{"compound": "SnCuZr6", "space_group": "Pm-3", "system": "+1% uniaxial deformation along [111]", "method": "DFT (PBEsol)", "calculated Eg [eV]": 0.00}
{"compound": "Cu2Rh7Sr3", "space_group": "R-3m", "system": "under 2.5 GPa", "method": "DFT (r2SCAN)", "density of states within about 0.4 eV of the Fermi energy [states/eV per atom]": 1.039}
{"compound": "Mn3Sn2S3Se2", "space_group": "R3m", "method": "DFT (PBEsol)", "mass per unit volume [g/cm3]": 4.317, "mean nearest-neighbour distance [Å]": 2.452, "unit-cell parameter a [Å]": 3.822, "lattice constant c [Å]": 59.88, "avg. NN distance at the Mn site (4 neighbors) [Å]": 2.400}
{"compound": "UFe4Al", "space_group": "F-43m", "method": "rVV10", "remark": "doubtful", "density of states within about 0.2 eV of the Fermi energy [states/eV per atom]": 1.877, "spin polarization around the Fermi energy [%]": -59.27, "maximum local spin moment [μ_B]": 1.559}
{"compound": "MgSnPAs", "space_group": "I212121", "method": "DFT (LDA)", "conduction-band effective mass [m₀]": 0.08}
{"compound": "CuNiCo2O4", "space_group": "P2/m", "method": "DFT (PBEsol)", "remark": "doubtful: two programs disagree under PBEsol", "imaginary part of the refractive index at 589 nm": 2.698, "imaginary part of the refractive index at 193 nm": 1.955}
{"compound": "Cs2InBiI6", "space_group": "R3", "method": "B3LYP", "calculated Eg [eV]": 1.27}
{"compound": "AlGaSe2", "space_group": "P-6m2", "system": "biaxially strained by -3% in the (0001) plane", "method": "r2SCAN+rVV10", "calculated lowest direct bandgap [eV]": 2.620}
{"compound": "CrGaB2O6", "space_group": "R-3", "system": "spins parallel", "method": "TASK", "net magnetization [Bohr magnetons per atom]": 0.30}
{"compound": "MnGe4S5", "space_group": "I4", "system": "collinear AFM, moments changing sign from one (101) plane to the next", "method": "SCAN+rVV10", "net magnetization [Bohr magnetons per atom]": 0.00}
{"compound": "Ga2TeSe", "space_group": "P-3m1", "method": "r2SCAN+D3(BJ)", "remark": "doubtful", "conduction-band effective mass [m₀]": 0.14}
{"compound": "Rb3AgH4", "space_group": "Imm2", "method": "DFT (r2SCAN)", "mass per unit volume [g/cm3]": 3.467, "mean nearest-neighbour distance [Å]": 2.154, "unit-cell parameter a [Å]": 6.222, "unit cell dimension b [Å]": 8.761, "lattice constant c [Å]": 6.472, "average distance from the Rb site to the atoms in its nearest-neighbour shell [Å]": 3.034}